DFT results

crystal & system & theory & remark & result \\
\hline
Ru(0001), with a full layer of H in fcc hollows & band of the in-plane vibration of H bonded to three Ru (the lower in wavenumber of 2 such; 26 modes per cell), 1.0 nm² cell & r2SCAN+rVV10 & not checked against measurements & IR band intensity per simulation cell (electric field along the surface normal) 0.1 km/mol \\
β-Si3N4(0001) with 6.0 NH2 and 6.0 NH per nm² & band of the antisymmetric N-H stretch of weakly hydrogen-bonded NH2 bonded to Hf and Si (one mode per cell) at the reacting site after the step N-H* + HfBr4 → N-HfBr3* + HBr, 1.5 nm² cell & PBEsol & not checked against measurements; the product may have lower forms; rough, from few k-points & in-plane IR intensity per cell (x + y) 140 km/mol \\
Si(100)-(2×1) with coadsorbed NH$_2$ and H (one pair per dimer, all NH$_2$ along one edge of the dimer row) & band of the Hf-N stretch of N bonded to two C and Hf (mixed with the motion of the slab's own bonds; the lower in wavenumber of 2 such; one mode per cell) at the reacting site after the step N-H* + Hf(NEtMe)4 → N-Hf(NEtMe)3* + HNEtMe, 1.2 nm² supercell & rev-vdW-DF2 & not checked against measurements; the product may have lower forms; less sure, as it couples to atoms that were held & IR band intensity per simulation cell (electric field along the surface normal) 0.1 km/mol \\
amorphous HfO$_2$ with 6.7 OH/nm² & band of the bend of OH bonded to two Hf (the 4th highest in wavenumber of 6 such; 2 modes per cell), 1.2 nm² supercell & PBEsol & not checked against measurements; one small patch, and a learned potential made the glass & IR band intensity per simulation cell (electric field along the surface normal) 53 km/mol \\
OH-terminated α-cristobalite SiO$_2$(101) with 4.9 single Si-OH groups per nm² & band of the Si-O stretch of O bonded to Al and Si (mixed with the Al-O stretch of O bonded to Al and Si; one mode per cell) at the reacting site before the step Al-O-H* + Hf(NMe2)4 → Al-O-Hf(NMe2)3* + HNMe2 (earlier: AlMe3 monomer binds at O-H and loses Me as CH4, then H2O replaces the grafted group's Me with OH, releasing CH4 (twice)), 1.6 nm² supercell & PBEsol & not checked against measurements & IR band intensity per simulation cell (electric field along the surface normal) 70 km/mol \\
amorphous InGaZnO4 with 6.9 OH per nm² & band of the torsion of CH3 bonded to C (2 modes per cell) at the reacting site before the step O-H* + O-SiH2(NHtBu)* → (O)2SiH2* + tBuNH2 (earlier: SiH2(NHtBu)2 binds at O-H and loses NHtBu as tBuNH2), 1.2 nm² cell & PBEsol & not checked against measurements; one small patch, and a learned potential made the glass & IR band intensity per simulation cell (electric field along the surface normal) 0.4 km/mol \\
OH-terminated α-Al$_2$O$_3$(0001) with 15.3 bridging OH nm⁻² & band of the bend of OH bonded to two Al (mixed with the bend of CH bonded to two C; the 4th highest in wavenumber of 4 such; one mode per cell) at the reacting site after the step O-H* + Hf(MeCp)2Me(OMe) → O-Hf(MeCp)2(OMe)* + CH4, 1.4 nm² supercell & PBEsol & not checked against measurements; the product may have lower forms; less sure, as it couples to atoms that were held; rough, from few k-points & in-plane IR intensity per cell (x + y) 49 km/mol \\
clean Ir(111) & band of the antisymmetric C-H stretch of CH3 bonded to C (4 modes per cell) at the reacting site before the step ZnEt* → Zn* + Et* (earlier: ZnEt2 dissociates at its bond to Et), 1.0 nm² supercell & PBEsol & not checked against measurements & IR band intensity per simulation cell (electric field along the surface normal) 13 km/mol \\
half a monolayer of O in threefold-hollow sites on Mo(110), 2×1 & band of the antisymmetric C-H stretch of CH3 bonded to N (3 modes per cell) at the reacting site after the step SiMe3(NMe2) → SiMe3* + NMe2*, 1.1 nm² supercell & PBEsol & not checked against measurements; the product may have lower forms & IR band intensity per simulation cell (electric field along the surface normal) 6.9 km/mol \\